Computed values

Within r2SCAN+rVV10, the reaction O-H* + AsH3 → O-AsH2* + H2 on amorphous Si$_2$N$_2$O functionalized with NH$_2$ at 1.7/nm², OH at 3.4/nm² and NH at 3.4/nm² (1.18 nm² cell) (remark: its edge-sharing tetrahedra may be unusually reactive; one patch of a glass that a learned potential made; the slab has a lower form) is found to have a length of the As-O bond created by the reaction, measured in the product of 1.80 Å.